DFT results

transition-state theory on rev-vdW-DF2//r2SCAN+rVV10 predicts that the reaction SiMe3(NMe2) → SiMe3* + NMe2* (opening one of the surface's Si-O bonds; SiMe3(NMe2) = (dimethylamino)trimethylsilane) on amorphous SiO2 with 4.1 Si-CH3 per nm² (1.45 nm² cell, gas at 10 Pa) (remark: this method missed its lab check on sticking probabilities; a higher saddle may lie on the way; an unconfirmed saddle; may include the release of crowding strain; one patch of a glass that a learned potential made; the slab may have a lower form; with estimated vibrations) has an Arrhenius activation energy E$_{a}$ with the adsorbed state as initial state, T = 250 °C of 1.58 eV, a log10[k(250 °C)/s⁻¹] for the adsorbed precursor state reacting of -4.3, a log10 of the reverse rate constant in s⁻¹ at 250 °C of 12.3 and a log10(r$_{fwd}$ / s⁻¹) per site at 250 °C, reverse reaction neglected of -12.6.

transition-state theory on ωB97M-V//r2SCAN+rVV10 gives the reaction [C2H5O]* + Mo(CO)6 → [C2H5O]Mo(CO)5* + CO at a full inhibitor layer of ethanol (bound by EtOH + OH* → C2H5O* + H2O; 5.4 per nm²), less one molecule per cell, on amorphous Al$_{2}$O$_{3}$ film surface with an areal OH density of 7.2/nm² (1.11 nm² cell, gas at 10 Pa) (remark: not checked against measurements; one patch of a glass that a learned potential made; the slab has a lower form; with estimated vibrations) an Arrhenius activation energy E$_{a}$ with the adsorbed state as initial state, T = 250 °C of 1.72 eV, a log10[k(250 °C)/s⁻¹] for the adsorbed precursor state reacting of -3.5, a log10 of the reverse rate constant in s⁻¹ at 250 °C of 7.2 and a lg of the reactive collision probability at the surface at 250 °C of -14.1.

transition-state theory on optB88-vdW//r2SCAN+rVV10 predicts that the reaction Ru(EtCp)2 → C14H17Ru* + H* (by C-H scission; Ru(EtCp)2 = bis(ethylcyclopentadienyl)ruthenium) at a full inhibitor layer of 1,3-dimethylimidazol-2-ylidene (bound by IMe → C5H7N2* + ½ H2; 3.4 per nm²), less one molecule per cell, on clean copper (111) surface (1.48 nm² cell, gas at 10 Pa) (remark: not checked against measurements; an unconfirmed saddle; with estimated vibrations) has an Arrhenius activation energy E$_{a}$ with the adsorbed state as initial state, T = 250 °C of 1.69 eV, a log10[k(250 °C)/s⁻¹] for the adsorbed precursor state reacting of -2.4, a log10 of the reverse rate constant in s⁻¹ at 250 °C of 5.9 and a lg of the reactive collision probability at the surface at 250 °C of -11.9.

transition-state theory on rev-vdW-DF2//r2SCAN+rVV10 gives the reaction Ru(EtCp)2 → C14H17Ru* + H* (by C-H scission; Ru(EtCp)2 = bis(ethylcyclopentadienyl)ruthenium) at a full inhibitor layer of pivalic acid (bound by tBuCOOH → C5H9O2* + ½ H2; 3.8 per nm²), less one molecule per cell, on clean ruthenium (0001) surface (1.57 nm² cell, gas at 10 Pa) (remark: not checked against measurements; a higher saddle may lie on the way; an unconfirmed saddle; the inhibitors move aside, over an unknown barrier; with estimated vibrations) an Arrhenius activation energy E$_{a}$ with the adsorbed state as initial state, T = 250 °C of 0.69 eV, a log10[k(250 °C)/s⁻¹] for the adsorbed precursor state reacting of 6.2, a log10 of the reverse rate constant in s⁻¹ at 250 °C of 7.0 and a lg of the reactive collision probability at the surface at 250 °C of -8.2.

transition-state theory on optB88-vdW//r2SCAN+rVV10 predicts that the reaction Mo(NMe2)4 → C8H23MoN4* + H* (by C-H scission; Mo(NMe2)4 = tetrakis(dimethylamido)molybdenum) at a full inhibitor layer of (dimethylamino)trimethylsilane (bound by SiMe3(NMe2) → SiC5H14N* + ½ H2; 2.0 per nm²) on clean tungsten (110) surface (1.48 nm² cell, gas at 10 Pa) (remark: not checked against measurements; an unconfirmed saddle; with estimated vibrations) has an Arrhenius activation energy E$_{a}$ with the adsorbed state as initial state, T = 250 °C of 1.50 eV, a log10[k(250 °C)/s⁻¹] for the adsorbed precursor state reacting of -5.9 and a lg of the reactive collision probability at the surface at 250 °C of -17.8.

transition-state theory on HSE06-D3(BJ)//r2SCAN+rVV10 gives the reaction C6H5S* + H2 → PhSH + H* at a full inhibitor layer of benzenethiol (bound by PhSH + NH2* → C6H5S* + NH3; 3.4 per nm²) on amorphous Si3N4 with 4.3 NH2 and 4.3 NH per nm² (1.16 nm² cell, gas at 10 Pa) (remark: r2SCAN+rVV10 missed its lab check on layers' densities and losses; its edge-sharing tetrahedra may be unusually reactive; one patch of a glass that a learned potential made; the slab has a lower form) an Arrhenius activation energy E$_{a}$ with the adsorbed state as initial state, T = 250 °C of 2.23 eV, a log10[k(250 °C)/s⁻¹] for the adsorbed precursor state reacting of -11.0, a log10 of the reverse rate constant in s⁻¹ at 250 °C of -5.3, an Arrhenius activation energy for desorption of the gaseous product at 250 °C of 0.75 eV, a log10 of the first-order rate constant for desorption of the gaseous product in s⁻¹ at 250 °C of 9.6 and a lg of the reactive collision probability at the surface at 250 °C of -23.7.

transition-state theory on optB88-vdW//r2SCAN+rVV10 predicts that the reaction GaMe3 → C3H8Ga* + H* (by C-H scission; GaMe3 = trimethylgallium) on clean molybdenum (110) surface (1.12 nm² cell, gas at 10 Pa) (remark: r2SCAN+rVV10 missed its lab check on sticking probabilities; a lower, reacted state exists; with estimated vibrations) has an Arrhenius activation energy E$_{a}$ with the adsorbed state as initial state, T = 250 °C of 0.50 eV, a log10[k(250 °C)/s⁻¹] for the adsorbed precursor state reacting of 9.2, a log10 of the reverse rate constant in s⁻¹ at 250 °C of 4.3 and a lg of the reactive collision probability at the surface at 250 °C of 0.0.

transition-state theory on HSE06-D3(BJ)//r2SCAN+rVV10 gives the reaction O-H* + Hf(NMe2)4 → O-Hf(NMe2)3* + HNMe2 (Hf(NMe2)4 = tetrakis(dimethylamido)hafnium) at a full inhibitor layer of hexamethyldisilazane (bound by SiMe3(NHSiMe3) + H* → SiC3H9* + SiC3H11N; 2.5 per nm²), less one molecule per cell, on amorphous HfO$_{2}$ film surface with an areal OH density of 6.7/nm² (1.19 nm² cell, gas at 10 Pa) (remark: not checked against measurements; from a constrained structure, not a true saddle; one patch of a glass that a learned potential made; the top may be a constrained point on the way into the layer; with estimated vibrations) an Arrhenius activation energy E$_{a}$ with the adsorbed state as initial state, T = 250 °C of 0.20 eV, a log10[k(250 °C)/s⁻¹] for the adsorbed precursor state reacting of 10.2 and a lg of the reactive collision probability at the surface at 250 °C of 0.0.